Simulation summary

formula & system & theory & remark & result \\
\hline
non-polar orthorhombic (Pbcn) HfO2 with Cr on 12.5% of the cation sites and compensating vacancies on 3.12% of the O sites & stress-free, one quasi-random Hf28Cr4O62 cell & r2SCAN+rVV10 & - & V/N_cation 35.63 Å3; total magnetic moment of the cell (spin only, ferromagnetic initialization) 12 Bohr magnetons \\
polar orthorhombic (Pca21) ZrO2 with Ga on 6.25% of the cation sites and compensating vacancies on 1.56% of the O sites & (111) film at -1% biaxial strain, one quasi-random Zr30Ga2O63 cell, uniform polarization reversal with the polar and spacer layers swapping roles & r2SCAN+rVV10 & the polar phase is strongly distorted & volume per cation site (TS) 33.79 Å3; theoretical bandgap energy (at the transition state) 4.0 eV \\
La/V co-substituted Pca2₁ ZrO2 (La on 9.38% of cation sites, V on 9.38% of cation sites) & fully relaxed, one Zr26La3V3O64 SQS, lowest unconstrained polarization switching pathway found for 32 f.u. & r2SCAN+rVV10 & the polar phase is strongly distorted & volume per cation site (TS) 34.94 Å3; theoretical bandgap energy (at the transition state) 2.2 eV \\
HfO2 (polar orthorhombic Pca2₁) doped with Er on 6.25% of the cation sublattice and charge-balanced by vacancies on 1.56% of O sites & (111) film with ε_xx = ε_yy = +2% in the film plane, one Hf30Er2O63 SQS supercell, homogeneous reversal, former spacer layers carrying the polarization afterwards and former polar layers acting as spacers & r2SCAN+rVV10 & another path to the same state is lower; 4f levels left out & volume per cation site (TS) 35.60 Å3; theoretical bandgap energy (at the transition state) 4.0 eV \\
layered hexagonal (held flat) GaN with Zn on 37.5% of the cation sites and W on 12.5% of the cation sites & stress-free, one quasi-random Ga24Zn18W6N48 cell & r2SCAN+rVV10 & an electronic state is unsure & V/N_cation 23.07 Å3; c-to-a ratio 1.420; total magnetic moment of the cell (spin only, ferromagnetic initialization) -0.5 Bohr magnetons \\
wurtzite AlN with Ca on 16.7% of the cation sites and Hf on 16.7% of the cation sites & (0001) film at +3% biaxial strain, one quasi-random Al32Ca8Hf8N48 cell, lowest unconstrained path found for polarization reversal in 48 formula units & r2SCAN+rVV10 & - & volume per cation site (TS) 24.70 Å3; (c/a)_TS 1.455; theoretical bandgap energy (at the transition state) 2.4 eV \\
HfO2 (polar orthorhombic Pca2₁) doped with Sc on 6.25% of the cation sublattice and charge-balanced by vacancies on 1.56% of O sites & (111) film with ε_xx = ε_yy = -3% in the film plane, one Hf30Sc2O63 SQS supercell, all polar units switched together via the tetragonal phase & r2SCAN+rVV10 & - & volume per cation site (TS) 32.60 Å3; theoretical bandgap energy (at the transition state) 4.3 eV \\
layered hexagonal (held flat) AlN with Zn on 16.7% of the cation sites and Si on 16.7% of the cation sites & clamped to the wurtzite phase's (0001) plane at +2% biaxial strain, one quasi-random Al32Zn8Si8N48 cell & r2SCAN+rVV10 & - & V/N_cation 19.10 Å3; c-to-a ratio 1.398; average in-plane stress (positive = tensile, negative = compressive) -17.1 GPa \\
HfO2 (polar orthorhombic Pca2₁) doped with Nd on 6.25% of the cation sublattice and charge-balanced by vacancies on 1.56% of O sites & (001) film under -2% biaxial strain, one quasirandom Hf30Nd2O63 supercell, lowest of the unconstrained polarization-reversal paths found, 32 f.u. reversed & r2SCAN+rVV10 & 4f levels left out & volume per cation site (TS) 32.92 Å3; theoretical bandgap energy (at the transition state) 4.0 eV \\
Y/W co-substituted Pca2₁ ZrO2 (Y on 6.25% of cation sites, W on 3.12% of cation sites) & zero pressure, one Zr29Y2WO64 SQS & r2SCAN+rVV10 & - & V/N_cation 34.12 Å3; average anion off-centring along the polar direction, relative to the fluorite sites 0.284 Å \\
Sr-Sn co-doped h-BN-like GaN (16.7% Sr, 16.7% Sn of cation sites), constrained to be planar & zero pressure, one Ga32Sr8Sn8N48 SQS & r2SCAN+rVV10 & - & V/N_cation 26.18 Å3; c-to-a ratio 1.400 \\
tetragonal (P42/nmc) HfO2 with Sc on 9.38% of the cation sites and V on 9.38% of the cation sites & stress-free, one quasi-random Hf26Sc3V3O64 cell & r2SCAN+rVV10 & the tetragonal cell is distorted, and is tetragonal only on average & V/N_cation 32.94 Å3 \\
In/Gd co-substituted wurtzite AlN with cation-site fractions of 8.33% In and 8.33% Gd & zero pressure, one Al40In4Gd4N48 SQS & r2SCAN+rVV10 & - & V/N_cation 22.63 Å3; c-to-a ratio 1.596; internal parameter u averaged over the cell 0.3828 \\
o-Hf0.5Zr0.5O2 (Pca2₁, polar) with 1.56% of O sites vacant and uncompensated & (111) film with ε_xx = ε_yy = -2% in the film plane, one Hf16Zr16O63 SQS supercell, all polar units switched together via the tetragonal phase & r2SCAN+rVV10 & - & volume per cation site (TS) 33.15 Å3; theoretical bandgap energy (at the transition state) 1.7 eV \\
sphalerite-structure AlN:Nd (4.17 at.% of cations) & zero pressure, one Al46Nd2N48 SQS & r2SCAN+rVV10 & - & V/N_cation 21.44 Å3 \\
Sr/Ge co-substituted wurtzite GaN with cation-site fractions of 4.17% Sr and 4.17% Ge & zero stress, single Ga44Sr2Ge2N48 SQS, homogeneous polarization switching via the nonpolar h-BN-like phase & r2SCAN+rVV10 & - & volume per cation site (TS) 22.76 Å3; (c/a)_TS 1.409; theoretical bandgap energy (at the transition state) 1.6 eV \\
polar orthorhombic (Pca21) HfO2 with Ca on 6.25% of the cation sites and compensating vacancies on 3.12% of the O sites & (001) film at 0% biaxial strain, one quasi-random Hf30Ca2O62 cell, uniform polarization reversal with oxygen crossing the cation planes, through Pbcm & r2SCAN+rVV10 & - & volume per cation site (TS) 32.89 Å3; theoretical bandgap energy (at the transition state) 3.9 eV \\
cubic rocksalt (B1) ZnS with 25% calcium substitution on the cation sublattice & zero pressure, one Zn36Ca12S48 SQS & r2SCAN+rVV10 & - & V/N_cation 37.32 Å3 \\
GaN, layered hexagonal, buckling suppressed by constraint, In dopant on 8.33% of cation sites & lattice-matched in plane to wurtzite (0001), biaxially strained by 0%, one SQS supercell (Ga44In4N48) & r2SCAN+rVV10 & - & V/N_cation 22.81 Å3; c-to-a ratio 1.598; average in-plane stress (positive = tensile, negative = compressive) -18.0 GPa \\
w-GaN:Gd with Gd at 33.3% of cation sites & 0% biaxially strained (0001) film, disorder represented by a single Ga32Gd16N48 SQS, concerted polarization flip through the flat-layered hexagonal structure & r2SCAN+rVV10 & 4f levels left out & volume per cation site (TS) 26.74 Å3; (c/a)_TS 1.565; theoretical bandgap energy (at the transition state) 1.6 eV \\
HfO2 in the polar orthorhombic (Pca2₁) phase with anion-site N (3.12%) and compensating vacancies on 1.56% of the O sites & (111) film, +2% biaxial, Hf32O61N2 cell, uniform switching via Pbcm (O across cation planes) & r2SCAN+rVV10 & - & volume per cation site (TS) 33.47 Å3; theoretical bandgap energy (at the transition state) 3.6 eV \\
La,H-codoped polar orthorhombic HfO2 (Pca2₁) with La on 3.12% of cation sites and H on 1.56% of anion sites & cell relaxed to zero stress, single Hf31LaO63H SQS, all units switched together via the tetragonal structure & r2SCAN+rVV10 & - & volume per cation site (TS) 33.43 Å3; theoretical bandgap energy (at the transition state) 4.9 eV \\